At the r2SCAN level, the (11$\bar{2}$0) Ni1 Si4 Ti1 surface (R$\bar{3}$m) (7.3 Å thick film) shows a density of states within about 0.2 eV of the Fermi level of 0.426 states/eV per atom.